Computed values

Ca2PbI6 [R-3m, No. 166] by r2SCAN+rVV10 → rigidity modulus 7 GPa, modulus of elasticity 19 GPa
Hf4ZrN4 [C2/m, No. 12] by r2SCAN meta-GGA → rigidity modulus 119 GPa, modulus of elasticity 305 GPa
LuFeCo2 [R-3m] by r2SCAN meta-GGA → rigidity modulus 51 GPa, modulus of elasticity 138 GPa
AcPtI [P-3m1, No. 164] by r2SCAN meta-GGA → rigidity modulus 7 GPa, modulus of elasticity 19 GPa
Cs2Ti5O11 [C2/m, No. 12] by r2SCAN+U → rigidity modulus 23 GPa, modulus of elasticity 61 GPa
Ca26NiO27 [Fm-3m] by r2SCAN meta-GGA → rigidity modulus 81 GPa, modulus of elasticity 198 GPa
Ti6CSe2 [C2/m, No. 12] by r2SCAN meta-GGA → rigidity modulus 73 GPa, modulus of elasticity 189 GPa
ZrTaBe4 [F-43m, No. 216] by r2SCAN meta-GGA → rigidity modulus 104 GPa, modulus of elasticity 248 GPa
SrCu3O4 [Cmmm] by r2SCAN meta-GGA → rigidity modulus 46 GPa, modulus of elasticity 120 GPa
HfTi2N2 [R-3m, No. 166] by r2SCAN meta-GGA → rigidity modulus 141 GPa, modulus of elasticity 349 GPa
In2AsP [P-4m2] by r2SCAN+rVV10 → rigidity modulus 31 GPa, modulus of elasticity 80 GPa
Sr3Si2As4 [C2/c, No. 15] by r2SCAN+rVV10 → rigidity modulus 33 GPa, modulus of elasticity 81 GPa
MgHg2Cd2Te5 [Cm, No. 8] by r2SCAN+rVV10 → rigidity modulus 13 GPa, modulus of elasticity 36 GPa
Sr3Rh2Sb2 [Pbcm, No. 57] by r2SCAN+rVV10 → rigidity modulus 34 GPa, modulus of elasticity 85 GPa
GaAlN2 [P3m1, No. 156] by r2SCAN meta-GGA → rigidity modulus 122 GPa, modulus of elasticity 306 GPa
Ba2PtSi3 [Fmmm, No. 69] by r2SCAN meta-GGA → rigidity modulus 40 GPa, modulus of elasticity 100 GPa
Li4F3 [R-3m] by r2SCAN+D4 → rigidity modulus 26 GPa, modulus of elasticity 68 GPa
Y2SnSe [Cmcm, No. 63] by r2SCAN meta-GGA → rigidity modulus 40 GPa, modulus of elasticity 101 GPa
Sr5Si2P [I4/mcm, No. 140] by r2SCAN+rVV10 → rigidity modulus 27 GPa, modulus of elasticity 65 GPa
LiSc3Se4 [I4/mmm, No. 139] by r2SCAN+rVV10 → rigidity modulus 51 GPa, modulus of elasticity 126 GPa
Hf2Pt9Cd [P4/mmm] by r2SCAN meta-GGA → rigidity modulus 92 GPa, modulus of elasticity 245 GPa
cubic perovskite BaVO3 by r2SCAN meta-GGA → rigidity modulus 109 GPa, modulus of elasticity 274 GPa
AgBi15Ge16Te48 [C2, No. 5] by r2SCAN+rVV10 → rigidity modulus 12 GPa, modulus of elasticity 30 GPa
Ti2Rh6B [Fm-3m, No. 225] by r2SCAN meta-GGA → rigidity modulus 122 GPa, modulus of elasticity 314 GPa
WMo3 [Fm-3m, No. 225] by r2SCAN meta-GGA → rigidity modulus 137 GPa, modulus of elasticity 354 GPa
LiPd7As2 [I4/mmm] by DFT (PBEsol) → rigidity modulus 49 GPa, modulus of elasticity 132 GPa
Ca3Al2Ge2 [Immm] by r2SCAN meta-GGA → rigidity modulus 38 GPa, modulus of elasticity 91 GPa
Hf3TiIn2C2 [P3m1] by r2SCAN meta-GGA → rigidity modulus 101 GPa, modulus of elasticity 244 GPa
SrNi2Pt3 [P6/mmm, No. 191] by r2SCAN meta-GGA → rigidity modulus 77 GPa, modulus of elasticity 197 GPa
TiNb7 [I4/mmm, No. 139] by DFT-LDA → rigidity modulus 17 GPa, modulus of elasticity 50 GPa
Ir8SbAs23 [Pm] by r2SCAN meta-GGA → rigidity modulus 95 GPa, modulus of elasticity 233 GPa
hexagonal Laves phase TaCr2 by DFT-LDA → rigidity modulus 85 GPa, modulus of elasticity 231 GPa